Computed values

Compound  Symmetry  System  Theory  Remark  Result
Ti₃C₂N(010) surface  Immm, no. 71  8.5 Å thick film  DFT-PBEsol  -  density of states within about 0.2 eV of the Fermi level 0.220 states/eV per atom
Sc2AgGa2  C2/m  (010) surface, 8.5 Å film  DFT (r2SCAN)  -  density of states within about 0.2 eV of the Fermi level 0.790 states/eV per atom
CoAgAl2  Fm-3m  -  DFT (r2SCAN)  -  density of states within about 0.2 eV of the Fermi level 0.564 states/eV per atom; mean Fermi velocity 5.310 10⁵ m/s
Nb₂Ir₂In intermetallic  P4/mbm, no. 127  (101) slab, 9.6 Å thick film  rev-vdW-DF2  -  density of states within about 0.2 eV of the Fermi level 0.753 states/eV per atom
Au₃GeSb  P1̄, no. 2  -  MS-PBEl  -  density of states within about 0.2 eV of the Fermi level 0.335 states/eV per atom
ZrNb₃C₂N₂(110) surface  P4/mmm, no. 123  11.1 Å thick film  SG4  doubtful  density of states within about 0.2 eV of the Fermi level 0.353 states/eV per atom
V2Rh3  Immm  (110) surface, 8.6 Å film  r²SCAN+SOC  -  density of states within about 0.2 eV of the Fermi level 1.110 states/eV per atom
SrLa₄Te₅ (strontium lanthanum telluride)  I4/mmm, no. 139  (100) slab, 9.1 Å thick film  HSEsol  -  density of states within about 0.2 eV of the Fermi level 0.525 states/eV per atom
Ti₃TaGa₂C₂ (titanium tantalum gallium carbide)  P3m1, no. 156  -  DFT (r2SCAN)  -  density of states within about 0.2 eV of the Fermi level 0.359 states/eV per atom
Ni₂Se₃S  C2/m, no. 12  nanosheet, 2-layer  rVV10  -  density of states within about 0.2 eV of the Fermi level 0.546 states/eV per atom
FePd₂Ni₆ intermetallic  C2/m, no. 12  (010) slab, 3.6 Å thick film  DFT (r2SCAN)  -  density of states within about 0.2 eV of the Fermi level 1.058 states/eV per atom; spin polarisation near the Fermi level -66.80 %; largest spin moment on one atom 3.383 μB
V2MoO6  P42/mnm  (001) surface, 16.5 Å film  PBEsol+U  -  density of states within about 0.2 eV of the Fermi level 0.150 states/eV per atom; spin polarisation near the Fermi level 100 %; largest spin moment on one atom 1.719 μB
Sc₂FeC₂ (scandium iron carbide)  C2/m, no. 12  -  DFT (r2SCAN)  -  density of states within about 0.2 eV of the Fermi level 0.466 states/eV per atom; spin polarisation near the Fermi level -27.57 %; largest spin moment on one atom 1.803 μB
BaAu2Ga2  I4/mmm  -  hybrid DFT (HSE06)  -  density of states within about 0.2 eV of the Fermi level 0.476 states/eV per atom
ZrCuSi (zirconium copper silicide)  Pnma, no. 62  (001) slab, 10.8 Å thick film  DFT (r2SCAN)  -  density of states within about 0.2 eV of the Fermi level 0.605 states/eV per atom
MnGaGe (manganese gallium germanide)  I4/mmm, no. 139  (100) slab, 7.8 Å thick film  DFT (r2SCAN)  -  density of states within about 0.2 eV of the Fermi level 0.532 states/eV per atom; largest spin moment on one atom 3.937 μB